{"compound": "free-standing (101) slab of polar orthorhombic (Pca21) ZrO2 with 8 cation layers", "system": "polarized along c, with F⁻ adsorbates on the positive surface and fluorine substituted for oxygen on the negative, each at a coverage of 2 per 37 Å²", "method": "one-shot HSE06 on r2SCAN+rVV10 orbitals and geometries", "remark": "not checked against measurements; the k-mesh can miss a band edge", "ionization potential of the positively poled surface [eV]": 8.36, "IP (P⁻ surface) [eV]": 6.59, "χ (P⁺ surface) [eV]": 3.26, "electron affinity of the negative polar surface [eV]": 1.49, "calculated bandgap (counting any surface states) [eV]": 5.1}
{"compound": "a free-standing (010) film of 6 cation layers cut from polar orthorhombic (Pca21) Hf0.5Zr0.5O2", "system": "polar axis c, Hf and Zr in alternate planes, with 2 NH3 taken up on each face per 27 Å² cell", "method": "r2SCAN+rVV10", "remark": "not checked against measurements; sensitive to the arrangement of H; the k-mesh can miss a band edge", "VBM depth below the mean vacuum level of the two faces [eV]": 4.57}
{"compound": "slab model of the tetragonal HfO2 (112) surface (P42/nmc, free-standing, 8 cation layers)", "system": "reference cell for hkl: 3.6 × 3.6 × 5.2 Å, adsorbate loading per face: 4 H2O per 36 Å²", "method": "r2SCAN+rVV10", "remark": "not checked against measurements; it may have no barrier to the lower form; some molecules are loosely bound and turn easily; sensitive to the arrangement of H; only metastable; the k-mesh can miss a band edge", "VBM depth below the mean vacuum level of the two faces [eV]": 6.39, "EA (average of both surfaces) [eV]": 0.94, "calculated bandgap (counting any surface states) [eV]": 5.5}